DFT results

With HSE06+SOC, we obtain for holes in kesterite-type copper zinc germanium sulfide a highest power factor over relaxation time (300 K) of 18 ×10¹⁰ W/(m K² s), a highest power factor over relaxation time (600 K) of 47 ×10¹⁰ W/(m K² s) and a highest power factor over relaxation time (900 K) of 75 ×10¹⁰ W/(m K² s).
With r²SCAN+U, we obtain for NiIrSbO6 (space group P42nm, no. 102) a rms displacement along one axis at 298 K (Ni) of 0.058 Å, a rms displacement along one axis at 298 K (Ir) of 0.046 Å, a rms displacement along one axis at 298 K (Sb) of 0.051 Å and a rms displacement along one axis at 298 K (O) of 0.070 Å.
Calculations on WMo2Se2S4 (space group P3m1, no. 156) with r²SCAN+SOC (remark: The undoped crystal's own electrons and holes change the coefficient by 10 μV/K or more up to 10¹⁹ per cm³ at 900 K, and the second set's often at heavier doping and lower temperature too. Those values hang on the gap, and on giving electrons and holes the same relaxation time. r2SCAN usually makes a gap too narrow. HSE06 gives these bands a gap of 1.08 eV) yield a undoped Seebeck coefficient (a, 600 K) of -217 μV/K and a undoped Seebeck coefficient (a, 900 K) of -141 μV/K.
With r²SCAN+SOC, we obtain for electrons in Li2In2GeS6 (space group Cc) a Seebeck coefficient at 300 K (doping 1e+18 per cm³) of -392 μV/K, a Seebeck coefficient at 300 K (doping 1e+19 per cm³) of -202 μV/K and a Seebeck coefficient at 300 K (doping 1e+20 per cm³) of -65 μV/K.
With r²SCAN+U+rVV10, we obtain for Al2VCl8 (space group C2/c, no. 15) a rms displacement along one axis at 298 K (Al) of 0.145 Å, a rms displacement along one axis at 298 K (V) of 0.138 Å and a rms displacement along one axis at 298 K (Cl) of 0.165 Å.
With r²SCAN+rVV10, we obtain for Rb2CoS2 (space group Ibam, no. 72) (at 300 K) a lattice thermal conductivity within one 100 nm grain (a) of 1.0 W/(m K), a lattice thermal conductivity within one 100 nm grain (b) of 0.66 W/(m K) and a lattice thermal conductivity within one 100 nm grain (c) of 1.8 W/(m K).
Calculations on holes in NASICON-type magnesium titanium phosphate with HSE06+SOC yield a highest power factor over relaxation time (300 K) of 7.3 ×10¹⁰ W/(m K² s), a highest power factor over relaxation time (600 K) of 10 ×10¹⁰ W/(m K² s) and a highest power factor over relaxation time (900 K) of 11 ×10¹⁰ W/(m K² s).
With r²SCAN+U, we obtain for BaNi(PO4)2 (space group P-3) (at 300 K) a lattice thermal conductivity of 4.8 W/(m K), an isotopically pure lattice thermal conductivity of 4.8 W/(m K), a lattice thermal conductivity in 100 nm grains of 3.5 W/(m K), a lattice thermal diffusivity of 2.2 mm²/s, an isochoric heat capacity of 2.23 MJ/(m³ K) and a heat capacity weighted anharmonic linewidth percent of frequency of 2.0.
With r²SCAN+rVV10, we obtain for YBiS3 (space group P21/m, no. 11) (at 300 K) a frequency below which heat is carried (50%) of 34 cm-1 and a frequency below which heat is carried (90%) of 96 cm-1.
Calculations on Mg2Ga2S5 (space group P-3m1, no. 164) with HSE06 hybrid DFT yield an electronic permittivity of 5.04, a refractive index of 2.24, a birefringence of 0.058, a reflectance below the gap of 0.147 and an electronic polarisability of 24.6 Å³ per formula unit.
Calculations on zirconia (space group Pca21, no. 29) (at 300 K) with r2SCAN meta-GGA yield a frequency below which heat is carried (50%) of 85 cm-1 and a frequency below which heat is carried (90%) of 278 cm-1.
Calculations on CuNiF4 (space group P21/c, no. 14) (at 300 K) with r²SCAN+U yield a cubic forces at classical thermal displacements percent of harmonic of 20, a four phonon percent of heat carrying phonons scattering of 9 and a tunnelling percent of conductivity of 8.
Calculations on Pr2O2Te (space group I4/mmm) with r2SCAN meta-GGA yield a mean longitudinal polar phonon of 34 meV.
Calculations on CuBSeS (space group Cc) with r2SCAN meta-GGA yield a Frohlich binding (hole) of 10 meV and a Frohlich binding (electron) of 9 meV.
Calculations on geikielite (magnesium titanate) (space group R-3, no. 148) with r2SCAN meta-GGA yield a Frohlich coupling (hole) of 4.1 and a Frohlich coupling (electron) of 5.3.
With r²SCAN+SOC, we obtain for electrons in Hf2N2S (space group Immm) a Seebeck coefficient at 600 K (doping 1e+18 per cm³) of -635 μV/K, a Seebeck coefficient at 600 K (doping 1e+19 per cm³) of -438 μV/K, a Seebeck coefficient at 600 K (doping 1e+20 per cm³) of -252 μV/K and a Seebeck coefficient at 600 K (doping 1e+21 per cm³) of -122 μV/K.
Calculations on holes in Cu9SbAs2S12 (space group I-42m) with HSE06+SOC yield a Seebeck coefficient at 600 K (doping 1e+18 per cm³) of 577 μV/K, a Seebeck coefficient at 600 K (doping 1e+19 per cm³) of 458 μV/K, a Seebeck coefficient at 600 K (doping 1e+20 per cm³) of 263 μV/K and a Seebeck coefficient at 600 K (doping 1e+21 per cm³) of 94 μV/K.
Calculations on electrons in ZnSnO3 (space group R-3c) with HSE06+SOC yield a Seebeck coefficient at 300 K (doping 1e+18 per cm³) of -306 μV/K, a Seebeck coefficient at 300 K (doping 1e+19 per cm³) of -130 μV/K and a Seebeck coefficient at 300 K (doping 1e+20 per cm³) of -34 μV/K.
Calculations on FeSi-type cobalt monosilicide with r2SCAN meta-GGA yield a mean on site force constant (Co) of 218 N/m and a mean on site force constant (Si) of 206 N/m.
With r²SCAN+rVV10, we obtain for CuAlP2Se6 (space group R3, no. 146) a volume of 23.0 Å³ per atom.
With HSE06+SOC, we obtain for holes in Sr3Mo2N6 (space group Imm2, no. 44) a Seebeck coefficient at 300 K (doping 1e+18 per cm³) of 651 μV/K, a Seebeck coefficient at 300 K (doping 1e+19 per cm³) of 453 μV/K, a Seebeck coefficient at 300 K (doping 1e+20 per cm³) of 255 μV/K and a Seebeck coefficient at 300 K (doping 1e+21 per cm³) of 76 μV/K.
With PBEsol+SOC, we obtain for Ti4MoIr3 (space group I4/mmm, no. 139) a plasma energy (a) of 3.9 eV and a plasma energy (c) of 2.7 eV.
With HSE06+SOC, we obtain for holes in SrMg5Sb4 (space group P-3m1) a Seebeck coefficient at 600 K (doping 1e+18 per cm³) of 471 μV/K, a Seebeck coefficient at 600 K (doping 1e+19 per cm³) of 285 μV/K, a Seebeck coefficient at 600 K (doping 1e+20 per cm³) of 131 μV/K and a Seebeck coefficient at 600 K (doping 1e+21 per cm³) of 39 μV/K.
With r2SCAN meta-GGA, we obtain for La2Rh2Au (space group Cmmm, no. 65) a resistivity rise at 300 K of 0.34 % per K, a resistivity at 77 K of 11 μΩ cm, a resistivity of 8nm wire along best of three axes at 300 K of 53 μΩ cm, a current weighted mean free path at 300 K of 4.4 nm, a Drude lifetime at 300 K of 6.7 fs and an electronic thermal conductivity by Wiedemann Franz at 300 K of 15 W/(m K).
Calculations on holes in SrSi2-type barium disilicide with r²SCAN+SOC (remark: The undoped crystal's own electrons and holes change the coefficient by 10 μV/K or more up to 10¹⁸ per cm³ at 300 K, up to 10²⁰ at 600 K and up to 10²⁰ at 900 K, and the second set's often at heavier doping and lower temperature too. Those values hang on the gap, and on giving electrons and holes the same relaxation time. r2SCAN usually makes a gap too narrow. HSE06 gives these bands a gap of 0.36 eV) yield a Seebeck coefficient at 900 K (doping 1e+18 per cm³) of 102 μV/K, a Seebeck coefficient at 900 K (doping 1e+19 per cm³) of 109 μV/K, a Seebeck coefficient at 900 K (doping 1e+20 per cm³) of 142 μV/K and a Seebeck coefficient at 900 K (doping 1e+21 per cm³) of 66 μV/K.
With r2SCAN meta-GGA, we obtain for LaOSe (space group Cmce, no. 64) (at 600 K) a median free path (heat carriers) of 3.3 nm, a median speed (heat carriers) of 2.4 km/s and a median lifetime (heat carriers) of 1.3 ps.
With r2SCAN meta-GGA, we obtain for LaSeF (space group P63/mmc) a highest polar longitudinal frequency of 365 cm-1.
With r2SCAN meta-GGA, we obtain for NaBa2O (space group Cmme, no. 67) a resistivity at 300 K (a) of 24 μΩ cm, a resistivity at 300 K (b) of 21 μΩ cm and a resistivity at 300 K (c) of 36 μΩ cm.
With r²SCAN+rVV10, we obtain for Cs2WS4 (space group Pnma) a rms displacement along one axis at 0 K (Cs) of 0.050 Å, a rms displacement along one axis at 0 K (W) of 0.037 Å and a rms displacement along one axis at 0 K (S) of 0.065 Å.
Calculations on La(CN2)F (space group P21/m, no. 11) with r2SCAN meta-GGA yield an electron Frohlich coupling of 3.61, an electron polaron binding of 190 meV, an electron polaron mass of 3.2 m_e, a hole Frohlich coupling of 3.39, a hole polaron binding of 175 meV and a hole polaron mass of 2.4 m_e.
Calculations on electrons in α-SrCN2 (space group Pnma) with HSE06+SOC yield a Seebeck coefficient at 300 K (doping 1e+18 per cm³) of -444 μV/K, a Seebeck coefficient at 300 K (doping 1e+19 per cm³) of -250 μV/K, a Seebeck coefficient at 300 K (doping 1e+20 per cm³) of -91 μV/K and a Seebeck coefficient at 300 K (doping 1e+21 per cm³) of -21 μV/K.
Calculations on ZnCo(PO4)(OH) (space group P-1, no. 2) with r²SCAN+U and HSE06 yield a strongest infrared line of 3590 cm-1, a strongest infrared line's intensity of 882 km/mol, a total infrared intensity of 5829 km/mol and a highest polar longitudinal frequency of 3612 cm-1.